{"compound": "GaAs0.5625P0.3125Sb0.125/Zn0.1875Cd0.3125Mg0.5S heterojunction, (110) orientation, at the in-plane lattice constant of Ge", "method": "HSE06 + SOC", "E_v(first layer) - E_v(second layer) [eV]": 2.125, "calculated band gap of the first layer [eV]": 1.349, "calculated band gap of the second layer [eV]": 3.364}
{"compound": "orthorhombic LaScO3(001) grown on fcc Ag(110)", "method": "r2SCAN+rVV10", "remark": "an idealized interface; this method failed its lab check", "inverse interfacial capacitance density at fixed ionic positions [m²/F]": 2.2, "EOT adder in the frozen-ion approximation [Å]": 0.8}
{"compound": "Fe(110) on a Sr-terminated SrSnO3(010) substrate", "method": "r2SCAN+rVV10 with HSE06 band edges", "E_c − E_F at the interface [eV]": 0.11}
{"compound": "P42/nmc HfO2(001) on P63mc MoN(10-10)", "method": "r2SCAN+rVV10", "remark": "this method missed its lab check", "film ε_∞,zz (z along the surface normal)": 4.47}
{"compound": "marcasite-type CuSe2(101) contact to cubic KCl(100)", "method": "r2SCAN+rVV10 with HSE06 band edges", "remark": "this method failed a lab check: a barrier's change between two metals on one substrate", "E_c − E_F at the interface [eV]": 4.23, "E_F − E_v at the interface [eV]": 2.36}
{"compound": "stack of two LaGeI monolayers", "method": "r2SCAN+rVV10", "remark": "this method failed a lab check: normal stiffness", "out-of-plane interlayer force constant per unit area [GPa/nm]": 31.7}
{"compound": "trigonal AgScSe2(10-10) on a monoclinic GeS2(001) substrate", "method": "r2SCAN+rVV10 with HSE06 band edges", "E_v(film) - E_v(substrate) [eV]": 1.92, "E_c(film) - E_c(substrate) [eV]": -0.19}
{"compound": "monolayer In2Se3-tet stacked on monolayer GaGeTe", "method": "r2SCAN+rVV10 with HSE06 band edges", "E_c(top layer) - E_c(bottom layer) [eV]": -0.183}